optB86b-vdW on r2SCAN geometries predicts that interstitial Fe diffusion in trimolybdenum silicide in Pm-3n, cubic has a magnetic moment of Fe at the transition state of 0 μB. optB86b-vdW on r2SCAN geometries gives interstitial Fe diffusion in dimolybdenum carbide in Pbcn, orthorhombic (axes a < c < b) a magnetic moment of Fe in the lowest-energy state of 0.3 μB. r2SCAN gives one excess Fe atom in niobium diboride in P6/mmm, hexagonal (having taken the site of one B, which it pushed off) a Fe magnetic moment of 0 μB, a trace of the relaxation volume tensor of 16.6 Å3 and a d_min(Fe-B) of 1.91 Å. RPBE on r2SCAN geometries predicts that Fe migration by the interstitial mechanism in CoSi2 in Fm-3m has a magnetic moment of Fe at the transition state of 1.54 μB. RPBE on r2SCAN geometries gives vacancy-mediated Fe diffusion in ScAl in Pm-3m, cubic (on Al's site, paired with a vacancy of Al) a magnetic moment of Fe in the lowest-energy state of 1.42 μB.